We ran r2SCAN on Pd2ZrMg [Fm-3m] and found that its volume is 17.3 A^3/atom. When the (001) surface of LaRuSn [C2/m] (19.9 Å film) is calculated with PBEsol, the WF is 2.88 eV. We ran PET-OMAD-S (machine-learned potential) on an Ag substitutional on Ge in GeSb4S7 [P-3m1] (1 out of 4) (remark: doubtful: it includes the strain energy of another functional's geometry) and found that its substitutional energy is 0.17 eV. When the (100) surface of Y4ScSb5 [I4/m] (9.6 Å film) is calculated with r2SCAN, the electron affinity is 4.13 eV. We ran PBEsol on In3B3P5As [P3m1] and found that its electronic DOS in a window of about ±0.4 eV centered on the Fermi energy is 0.154 states/eV per atom. When neutral antisite Fe on the Ga sublattice (next to 5 Fe, 5 Ga and 2 Sc) in Ga7Fe5Sc [Imm2] (26-atom supercell, elemental reference states) is calculated with MACE-MPA-0 (machine-learned potential), the formation enthalpy is 0.42 eV. When In7AlHg2Sb8Te2 [Pm] is calculated with PET-OMAD-S (machine-learned potential), the polycrystalline transverse sound velocity is 1.791 km/s and the Debye temperature from elastic constants is 183.7 K. We ran r²SCAN+SOC on the (010) surface of PtAg3 [C2/m] (7.1 Å film) (remark: doubtful: it includes the strain energy of another functional's geometry) and found that its specific surface energy is 1.27 J/m2. When a neutral vacancy on the Sb sublattice in Li4Cs2AsSb [Pmm2] (supercell of 32 atoms) is calculated with HISS, the cell spin magnetic moment is 1 μB and the highest spin magnetic moment among all atomic sites is 0.026 μB. We ran r²SCAN+rVV10 on a neutral vacancy on the Te sublattice (site 5 of 6) in Mo4SSeTe6 [Cm] (supercell of 24 atoms) and found that its calculated maximum gap around the Fermi energy is 0.253 eV and its calculated energy of the lowest unoccupied state relative to the highest occupied state is 0.253 eV. When a S substitutional on O (next to 1 Hf, 2 La and 1 Sr) in HfLa2SrO6 [R3] (1 out of 18) is calculated with SCAN+rVV10, the calculated maximum gap around the Fermi energy is 4.023 eV and the calculated energy of the lowest unoccupied state relative to the highest occupied state is 4.023 eV. When a Mg substitutional on Na (site 1 of 2) in LaNa2KCl6 [R3] (1 out of 6) is calculated with r2SCAN, the unit cell dimension a is 7.223 angstrom, the unit-cell parameter c is 19.07 angstrom, the average distance from the impurity site to the 6 nearest atoms is 2.531 angstrom and the relative change in volume per atom is -2.324 %.